Computed values

1. aluminum nitride (AlN), complex of calcium substituting for aluminum and silicon substituting for aluminum (CaAl–SiAl), charge +1, spin 1/2, about C1 symmetry, nucleus: N with 4 Al at 1.86 to 1.90 Å, 2.79 Å from the atom with the most spin: HSE isotropic hyperfine parameter A_iso of ¹⁴N 3.66 MHz, dipolar hyperfine coupling T of ¹⁴N (A∥ = A_iso + 2T) 3.18 MHz, e²Qq/h (¹⁴N) 0.10 MHz, electric field gradient asymmetry parameter 0.79, spin-up minus spin-down electron count in the atom's Voronoi cell 0.055 electrons, s-projected spin magnetization within the atom's PAW sphere 0.002 electrons